Calculated properties

Task: estimate the rev-vdW-DF2//r2SCAN+rVV10 result for the ligand transfer F* + SiCl4 → Cl* + SiFCl3, which hands Cl to the added Hf atom (originally bonded to 6 F) on (100) surface of HfF4 with one extra HfF4 unit (1.52 nm² cell) (remark: r2SCAN+rVV10 missed its lab check on barriers).
Answer: activation barrier relative to the adsorbed state 0.62 eV, ETS − E_separated reactants 0.24 eV, ETS − E_products(ads) 0.74 eV and overall barrier including desorption (largest rise from any state to a later one) 0.62 eV

Task: estimate the LAK on r2SCAN geometries result for a Zn atom (bonded to 4 O at 1.89 to 2.13 Å) in amorphous In-Ga-Zn oxide (In:Ga:Zn = 1:1:4) (defect-free, quenched sample 1) (remark: such values missed their lab check; a learned potential made the glass; the sign means little, as η is near 1).
Answer: C_Q (e²qQ/h) of ⁶⁷Zn -24.1 MHz

Q: What does transition-state theory on r2SCAN+rVV10 give for the reaction [C5H7O2]* + Ru(cymene)(chd) → [C5H7O2]Ru(cymene)* + chd (Ru(cymene)(chd) = (1,3-cyclohexadiene)(p-cymene)ruthenium) at a full inhibitor layer of acetylacetone (enol) (bound by Hacac + NH2* → C5H7O2* + NH3; 3.4 per nm²), less one molecule per cell, on amorphous Si3N4 with 4.3 NH2 and 4.3 NH per nm² (1.16 nm² cell, gas at 10 Pa) (remark: not checked against measurements; a spectator ligand has slipped on or left its metal; crowded by its periodic images; from a constrained structure, not a true saddle; its edge-sharing tetrahedra may be unusually reactive; one patch of a glass that a learned potential made; the products lie above the transition state; the slab has a lower form; with estimated vibrations)?
A: The log10 of the site-normalised net rate (s⁻¹) at 150 °C, parallel reactions not considered is -25.1, the log10 of the site-normalised net rate (s⁻¹) at 250 °C, parallel reactions not considered is -20.3 and the log10 of the site-normalised net rate (s⁻¹) at 350 °C, parallel reactions not considered is -17.1.

Task: estimate the harmonic transition-state theory on RPBE//rev-vdW-DF2 result for the elementary step Si2H6* → SiH3SiH2* + H* on Cl-covered Rh(111) with 6.0 preadsorbed Cl atoms per nm² (1.01 nm² cell) (remark: the saddle has no imaginary mode on a rigid slab; the saddle is mainly another motion than the bond's breaking).
Answer: log10 γ (reaction probability per gas-phase collision with the surface, no blocking by the layer, 300 °C) -7.0

Task: estimate the transition-state theory on HSE06-D3(BJ)//r2SCAN+rVV10 result for the reaction [C6H6N]* + Hf(MeCp)2Me(OMe) → Me* + [C6H6N]Hf(MeCp)2(OMe) (Hf(MeCp)2Me(OMe) = methoxo(methyl)bis(methylcyclopentadienyl)hafnium) at a full inhibitor layer of aniline (bound by aniline + OH* → C6H6N* + H2O; 4.2 per nm²) on a-HfO2 (6.7 OH/nm²) (1.19 nm² cell, gas at 10 Pa) (remark: not checked against measurements; one patch of a glass that a learned potential made; with estimated vibrations).
Answer: kB T² d ln k_des/dT for the gaseous product at 250 °C 1.00 eV and log10(k_des/s⁻¹) of the gaseous product at 250 °C 10.8

Task: estimate the r2SCAN+rVV10 result for MeNCH2 adsorbed on bare Cu(111) (coverage 1.14 per nm², intact) (remark: this method missed its lab check).
Answer: adsorption energy E_ads (negative = exothermic) -0.96 eV

Q: What does r2SCAN give for a C dangling bond (backed by three Si, a C adatom over a second-layer C) near the interface of nitrided SiO2 on the polar faces of 4H-SiC (0.4 Å into the amorphous SiO2 from interface 1, the Si face, (0001), of 4H-SiC against nitrided SiO2) (remark: one site in one model; the same calculation in HSE06 missed its lab check)?
A: The Hubbard U of the defect level, U_eff, with q = 0 as the middle charge state is 0.72 eV.

Q: What does r2SCAN with HSE06 band edges give for Zn at the C position (Zn(C)) in 3C-SiC (space group F-43m) (remark: such peaks were too low in GaN)?
A: The PL band maximum ħω_max for radiative capture of a CBM electron in charge state +2 is 0.83 eV.

Task: estimate the ωB97M-V//r2SCAN+rVV10 result for the etch step (*O)SiF3 + H2O(g) → *OH + SiF3(OH)(g) (H2O breaking the last Si-O back bond; once the site has reacted with 2 HF) on amorphous SiO2 with 4.1 OH per nm² (at a site where one Si atom starts bonded to F at 1.57, F at 1.57, F at 1.57, O at 1.59 Å, 1.45 nm² cell) (remark: not checked against measurements; one patch of a glass that a learned potential made; one site of one small amorphous model; the surface is metastable, as it has a lower form).
Answer: adsorption energy before reaction (negative if bound) -0.80 eV, energy of reaction between the separated reactants and the separated products 0.30 eV, ΔE (separated reactants → separated products, best site) 0.23 eV, E(adsorbed products) − E(separated reactants) -0.32 eV and desorption energy (E_des) of the gas-phase product 0.62 eV

Q: What does r2SCAN+rVV10 give for adsorbed CF2 on bare Ru(0001) (coverage 0.99 per nm², intact) (remark: this method missed its lab check)?
A: The adsorption energy E_ads (negative = exothermic) is -2.90 eV.

Q: What does ωB97M-V//ωB97X-D3(BJ) give for the gas-phase dissociation AlMe2(vinyl)⁺ → AlMe(vinyl) + CH3⁺ (remark: not checked against measurements)?
A: The energy of dissociation at 0 K is 4.57 eV.

Task: estimate the r2SCAN result for K2SnBi (space group Pbcm) (r2SCAN structure, axes c < a < b) (remark: without dispersion, so weakly bound layers or chains may lie too far apart).
Answer: resistivity–mean free path product for transport along a, constant-λ approximation 648 ×10⁻¹⁶ Ω m², ρλ along the b axis at constant λ 417 ×10⁻¹⁶ Ω m², ρ₀λ product along c (constant mean free path approximation) 31.0 ×10⁻¹⁶ Ω m² and ratio λ/⟨σ⟩ of mean free path to direction-averaged conductivity (constant λ) 82.9 ×10⁻¹⁶ Ω m²

Task: estimate the DD-PBE0 on HSE06 geometries result for a N–vacancy defect pair (N(O)–v(O)) in sapphire (Al2O3) (charge 0, spin 1/2, about C1 symmetry, nucleus: O with 4 Al at 1.85 to 1.97 Å, 3.26 Å from the atom with the most spin).
Answer: ¹⁷O A_iso -14.4 MHz, A_dip(¹⁷O) (A∥ = A_iso + 2A_dip) -2.98 MHz, nuclear quadrupole coupling constant of ¹⁷O 2.27 MHz and spin-up minus spin-down electron count in the atom's Voronoi cell 0.022 electrons

Q: What does ωB97M-V/SMD//B3LYP-D4 give for the aqueous oxidation of the Si-H bond of Si(SiH3)2F-H (a cluster model of silicon) by H2O2 with HF (3 further explicit waters, etchant at 1 mol/L, its parts already together, an alternative to the lowest path found, multistep oxidation) (remark: this method missed its lab check)?
A: The activation free energy at 25 °C (largest rise from the reactants or any earlier minimum) is 104.7 kJ/mol.

Task: estimate the r2SCAN+rVV10 result for one W atom on a free-standing octahedral (1T) HfS2 monolayer missing one S atom from its upper face (at the transition state for passing through).
Answer: atom height above the monolayer mid-plane -0.22 angstrom, Bader charge of W 0.36 e, Hirshfeld spin moment of W 0.57 Bohr magnetons, net magnetic moment (spin) 2 Bohr magnetons, nearest-neighbour W–S distance 2.31 angstrom and nearest-neighbour W–Hf distance 2.64 angstrom

Task: estimate the r2SCAN-D4//ωB97X-D3(BJ) result for the gas-phase ion-pair formation e⁻ + ZrCl4(NMe3) → ZrCl3(NMe3)⁺ + Cl⁻ + e⁻ (remark: not checked against measurements).
Answer: thermochemical threshold Eth(0 K) 6.85 eV

Task: estimate the r2SCAN+rVV10 result for the etch step *PtF3 + *F → PtF4(g) (the Pt is an adatom, and takes F from the terrace) on Pt(111) with a terrace F coverage of 8.4 nm⁻² (1.07 nm² cell) (remark: not checked against measurements; its electronic state is in doubt).
Answer: ΔE_rxn (to adsorbed products) -0.17 eV and reaction energy to the most stable adsorbed product state found -0.37 eV

Q: What does r2SCAN+rVV10 with HSE06 band edges give for interstitial C in monoclinic As2Se3 (space group P21/c) (remark: a lower state may be missing; such peaks were too low in GaN)?
A: The emission maximum assuming radiative hole capture by a center of charge -1 is 0.80 eV.

Task: estimate the transition-state theory on ωB97M(2)//PBE0-D3(BJ) result for the gas-phase reaction La(NEt2)3 + NH3 → La(NH2)(NEt2)2 + HNEt2 (remark: not checked against measurements; the saddle lies below the separated products; the reactants first form a complex; the barrier from the reactants' complex may be much higher).
Answer: log10 k_eff (s⁻¹) per molecule at 100 Pa co-reactant pressure and 200 °C 6.2, log10 k_eff (s⁻¹) per molecule at 100 Pa co-reactant pressure and 300 °C 5.6 and log10 k_eff (s⁻¹) per molecule at 100 Pa co-reactant pressure and 400 °C 5.1

Task: estimate the PBE0-D3(BJ)/SMD//B3LYP-D4 result for Si–O bond cleavage in Si(OSiH3)(OH)2-OSiH3 (a cluster model of SiO2) by H2PO4⁻ in aqueous solution (3 further explicit waters, etchant at 1 mol/L, associative path) (remark: this method missed its lab check; the change with temperature is unreliable).
Answer: log10 of the per-bond transition state theory rate in s⁻¹ at 80 °C in 1 M etchant 3.1 and log10 of the per-bond transition state theory rate in s⁻¹ at 160 °C in 1 M etchant 2.9

Q: What does ωB97M-V without VV10//ωB97X-D3(BJ) give for gaseous Mo(NtBu)2(OH)2 (name: bis(tert-butylimido)dihydroxomolybdenum)?
A: The μ_tot is 2.26 D.

Q: What does RPBE on rescaled rev-vdW-DF2 geometries give for Zn substituting for one Al atom at a depth of 2.2 Å in Al/Ir-terminated IrAl(110) (remark: the same calculation in rev-vdW-DF2 missed its lab check on pure metals)?
A: The E_sub (Zn replacing Al, solid Zn and Al as references) is 1.56 eV and the impurity segregation energy, E(this site) − E(same site type 4.4 Å deep) is 0.20 eV.

Task: estimate the HSE06 on r2SCAN geometries result for an O atom (bonded to 1 In and 3 Zn; 2.99 Å from the defect) at interstitial H (charge -1; as H on metal; nearest metals Zn at 1.7 Å, Zn at 1.7 Å, Zn at 2.7 Å, In at 2.9 Å and Zn at 3.0 Å) in amorphous In-Ga-Zn-O (In:Ga:Zn = 1:1:2) (remark: such values missed their lab check; a learned potential made the glass; usually not the lowest form at this charge).
Answer: C_Q(¹⁷O) 2.67 MHz

Q: What does r2SCAN+rVV10 give for an S atom (in FS; bonded to F, and to Si of the surface) of reacted SF4 (split into FS (on Si) and 3 × F (on Si)) on bare Si(100), with buckled dimers (p(2×2)) (coverage 0.85 per nm²) (remark: other products may be lower)?
A: The S-F bond distance is 1.64 angstrom, the adsorbate–surface S–Si bond length is 2.13 angstrom and the vertical position with respect to the top non-H surface atom prior to adsorption is 1.5 angstrom.